Calculated properties

the gas-phase reaction MoOCl3 → MoOCl2 + Cl was studied in CCSD(T)//PBE0-D3(BJ), where its BDE_298 equals 312.8 kJ mol⁻¹. Within CCSD(T)//PBE0-D3(BJ), the gas-phase reaction SnMe2(NH2)2 → SnMe(NH2)2 + Me is found to have a BDE_298 of 281.0 kJ mol⁻¹. the gas-phase reaction ScCl2(SH) → ScCl2 + SH was studied in CCSD(T)//PBE0-D3(BJ) (remark: not checked against measurements), where its BDE_298 equals 383.9 kJ mol⁻¹. Within ωB97M(2)//PBE0-D3(BJ), the gas-phase reaction BiCl2(SMe) → BiCl2 + SMe (remark: not checked against measurements) is found to have a BDE_298 of 217.3 kJ mol⁻¹. Within r2SCAN-D4//PBE0-D3(BJ), the gas-phase reaction BH2(OiPr) → BH(OiPr) + H (remark: not checked against measurements) is found to have a BDE_298 of 413.5 kJ mol⁻¹. Within CCSD(T)//PBE0-D3(BJ), the gas-phase reaction Zn(SiH3)Cl → ZnCl + SiH3 is found to have a BDE_298 of 305.9 kJ mol⁻¹. Within CCSD(T)//PBE0-D3(BJ), the gas-phase reaction ZrCl3Br → ZrCl2Br + Cl (remark: not checked against measurements) is found to have a BDE_298 of 469.1 kJ mol⁻¹. Within ωB97M-V//PBE0-D3(BJ), the gas-phase reaction SF3 → SF2 + F (remark: not checked against measurements) is found to have a BDE_298 of 239.5 kJ mol⁻¹, a Gibbs energy change on reaction at 298 K and 1 bar of 204 kJ mol⁻¹, a Gibbs energy change on reaction at 500 K and 1 bar of 179 kJ mol⁻¹ and a Gibbs energy change on reaction at 700 K and 1 bar of 155 kJ mol⁻¹. Within ωB97M-V//PBE0-D3(BJ), the gas-phase reaction AsCl2(NEtMe) → AsCl2 + NEtMe (remark: not checked against measurements) is found to have a BDE_298 of 246.0 kJ mol⁻¹, a Gibbs energy change on reaction at 298 K and 1 bar of 189 kJ mol⁻¹, a Gibbs energy change on reaction at 500 K and 1 bar of 150 kJ mol⁻¹ and a Gibbs energy change on reaction at 700 K and 1 bar of 112 kJ mol⁻¹. the gas-phase reaction InBr → In + Br was studied in CCSD(T)//PBE0-D3(BJ) (remark: not checked against measurements; spin-orbit coupling is treated only roughly), where its BDE_298 equals 370.6 kJ mol⁻¹. the gas-phase reaction WF5(NMe2) → WF5 + NMe2 was studied in r2SCAN-D4//PBE0-D3(BJ) (remark: not checked against measurements), where its BDE_298 equals 315.4 kJ mol⁻¹. Within ωB97M-V//PBE0-D3(BJ), the gas-phase reaction Sb(SiH3)3 → Sb(SiH3)2 + SiH3 is found to have a BDE_298 of 250.8 kJ mol⁻¹, a Gibbs energy change on reaction at 298 K and 1 bar of 201 kJ mol⁻¹, a Gibbs energy change on reaction at 500 K and 1 bar of 166 kJ mol⁻¹ and a Gibbs energy change on reaction at 700 K and 1 bar of 132 kJ mol⁻¹. Within ωB97M(2)//PBE0-D3(BJ), the gas-phase reaction SiCl3(OiPr) → SiCl3 + OiPr (remark: not checked against measurements) is found to have a BDE_298 of 505.1 kJ mol⁻¹. the gas-phase reaction In(NMe2) → In + NMe2 was studied in r2SCAN-D4//PBE0-D3(BJ) (remark: not checked against measurements; spin-orbit coupling is treated only roughly), where its BDE_298 equals 227.3 kJ mol⁻¹. the gas-phase reaction ZrCl3(StBu) → ZrCl3 + StBu was studied in PBE0-D3(BJ) (remark: not checked against measurements), where its BDE_298 equals 350.0 kJ mol⁻¹ and its molar reaction entropy Δ_rS_m at 298 K and 1 bar equals 174 J/(mol K). Within r2SCAN-D4//PBE0-D3(BJ), the gas-phase reaction ZnMe(GeH3) → ZnMe + GeH3 is found to have a BDE_298 of 270.5 kJ mol⁻¹. the gas-phase reaction CCl4 → CCl3 + Cl was studied in r2SCAN-D4//PBE0-D3(BJ), where its BDE_298 equals 264.8 kJ mol⁻¹. the gas-phase reaction PbEt3 → PbEt2 + Et was studied in PBE0-D3(BJ), where its BDE_298 equals 90.3 kJ mol⁻¹ and its molar reaction entropy Δ_rS_m at 298 K and 1 bar equals 178 J/(mol K). the gas-phase reaction ReCl(CO)5 → Re(CO)5 + Cl was studied in PBE0-D3(BJ), where its BDE_298 equals 342.5 kJ mol⁻¹ and its molar reaction entropy Δ_rS_m at 298 K and 1 bar equals 135 J/(mol K). Within CCSD(T)//PBE0-D3(BJ), the gas-phase reaction GeMeF3 → GeMeF2 + F is found to have a BDE_298 of 546.4 kJ mol⁻¹. Within PBE0-D3(BJ), the gas-phase reaction Zn(SMe)2 → Zn(SMe) + SMe (remark: not checked against measurements) is found to have a BDE_298 of 309.0 kJ mol⁻¹ and a molar reaction entropy Δ_rS_m at 298 K and 1 bar of 163 J/(mol K). the gas-phase reaction MgCp(NH2) → MgCp + NH2 was studied in ωB97M(2)//PBE0-D3(BJ) (remark: not checked against measurements), where its BDE_298 equals 341.8 kJ mol⁻¹. Within PBE0-D3(BJ), the gas-phase reaction GaH2(NMe2) → GaH(NMe2) + H (remark: not checked against measurements) is found to have a BDE_298 of 330.2 kJ mol⁻¹ and a molar reaction entropy Δ_rS_m at 298 K and 1 bar of 124 J/(mol K). the gas-phase reaction SiI(NMe2)3 → Si(NMe2)3 + I was studied in PBE0-D3(BJ), where its BDE_298 equals 337.6 kJ mol⁻¹ and its molar reaction entropy Δ_rS_m at 298 K and 1 bar equals 148 J/(mol K). the gas-phase reaction W(CO)3 → W(CO)2 + CO was studied in ωB97M-V//PBE0-D3(BJ) (remark: this method missed its lab check), where its BDE_298 equals 245.5 kJ mol⁻¹, its Gibbs energy change on reaction at 298 K and 1 bar equals 195 kJ mol⁻¹, its Gibbs energy change on reaction at 500 K and 1 bar equals 159 kJ mol⁻¹ and its Gibbs energy change on reaction at 700 K and 1 bar equals 124 kJ mol⁻¹. Within ωB97M-V//PBE0-D3(BJ), the gas-phase reaction SiH3(CF3) → SiH3 + CF3 is found to have a BDE_298 of 364.5 kJ mol⁻¹, a Gibbs energy change on reaction at 298 K and 1 bar of 314 kJ mol⁻¹, a Gibbs energy change on reaction at 500 K and 1 bar of 280 kJ mol⁻¹ and a Gibbs energy change on reaction at 700 K and 1 bar of 247 kJ mol⁻¹. Within ωB97M(2)//PBE0-D3(BJ), the gas-phase reaction ZnCl(O2CH) → ZnCl + O2CH (remark: not checked against measurements) is found to have a BDE_298 of 433.9 kJ mol⁻¹. Within ωB97M-V//PBE0-D3(BJ), the gas-phase reaction BiCl2(NCO) → BiCl2 + NCO (remark: not checked against measurements) is found to have a BDE_298 of 279.6 kJ mol⁻¹, a Gibbs energy change on reaction at 298 K and 1 bar of 233 kJ mol⁻¹, a Gibbs energy change on reaction at 500 K and 1 bar of 199 kJ mol⁻¹ and a Gibbs energy change on reaction at 700 K and 1 bar of 166 kJ mol⁻¹. Within CCSD(T)//PBE0-D3(BJ), the gas-phase reaction WCl3(OH)3 → WCl3(OH)2 + OH (remark: not checked against measurements) is found to have a BDE_298 of 295.2 kJ mol⁻¹. Within ωB97M-V//PBE0-D3(BJ), the gas-phase reaction Fe(MeCp)2 → Fe(MeCp) + MeCp (remark: not checked against measurements; unsure, as CCSD(T) disagrees; a ground state's spin is unsure) is found to have a BDE_298 of 420.6 kJ mol⁻¹, a Gibbs energy change on reaction at 298 K and 1 bar of 347 kJ mol⁻¹, a Gibbs energy change on reaction at 500 K and 1 bar of 296 kJ mol⁻¹ and a Gibbs energy change on reaction at 700 K and 1 bar of 246 kJ mol⁻¹. the gas-phase reaction ZnH(OSiMe3) → ZnH + OSiMe3 was studied in r2SCAN-D4//PBE0-D3(BJ) (remark: not checked against measurements), where its BDE_298 equals 428.6 kJ mol⁻¹. the gas-phase reaction Zr(OMe)4(SMe2) → Zr(OMe)4 + Me2S was studied in CCSD(T)//PBE0-D3(BJ) (remark: not checked against measurements), where its BDE_298 equals 40.3 kJ mol⁻¹.